crystal, space group, functional, remark, formation energy [eV per atom]
TiNb2Ta2N5, P3m1, r2SCAN+SOC, -, -1.39
Hf3NbCN2, I4mm, DFT-PBEsol, -, -1.26
Ag2InBSe4, I-4, DFT (LDA), doubtful: it includes the strain energy of another functional's geometry, -0.17
Ti2Nb2SeS, Imma, SevenNet-l3i5 (machine-learned potential), doubtful: it includes the strain energy of another functional's geometry, -0.75